{"compound": "Al(Me-amd)Cl₂ surface species on Al/Ru-terminated RuAl(110)", "system": "Me-amd: N,N'-dimethylacetamidinate", "method": "rev-vdW-DF2", "r(Al–N) within the adsorbate [Å]": 1.96, "largest C-N bond length inside the adsorbate [Å]": 1.47, "C–C bond length in the adsorbate [Å]": 1.50, "largest Al-Cl bond length inside the adsorbate [Å]": 2.29}